Calculated properties

fluorinated α-Al$_2$O$_3$(0001) with 10.2 F/nm², reaction Al(NH3)2* + 3 F* → Al vacancy + AlF3(NH3)2(g) at a top Al atom (originally bonded to 3 F and 3 O), rebuilt surface geometry, in-plane cell area 1.37 nm²; RPBE//r2SCAN+rVV10 (remark: not checked against measurements; a state may be metastable; the starting site has a lower form; the surface has many rebuilt forms, and lower ones may exist); ΔE$_{des}$ of the etch product: 2.78 eV